r2SCAN run on LiMnN in No. 31 finished: magnetic moment = 0.37 μB per atom
B1WC run on Cs2NaCrF6 in Fm-3m finished: magnetic moment = 0.30 μB per atom
SCAN run on Cu2MnGeS4 in No. 121, biaxially strained by +2% in the (001) plane finished: magnetic moment = 0.62 μB per atom
r2SCAN run on MgSc5Mn3Ni3 in No. 44 finished: magnetic moment = 1.12 μB per atom